DFT results

| compound | space group | method | isochoric specific heat capacity (298 K) [kJ/(kg K)] |
|---|---|---|---|
| CaB₆O₁₀ (calcium hexaborate) | No. 14 | DFT-r2SCAN | 0.816 |
| Rb3FeS3 | P21/c | r2SCAN+rVV10 | 0.404 |
| Ca₅V₃O₁₂F (calcium fluorovanadate) | No. 2 | DFT-r2SCAN | 0.708 |
| NaTiO(PO4) | P21/c | DFT-r2SCAN | 0.750 |
| β-cadmium oxalate | - | DFT-r2SCAN | 0.533 |
| Ca₂AgCuF₈ | No. 2 | DFT-r2SCAN | 0.644 |
| LaNiBi | F-43m | DFT-r2SCAN | 0.180 |
| SrAl2Sb2O7 | R32 | DFT-r2SCAN | 0.443 |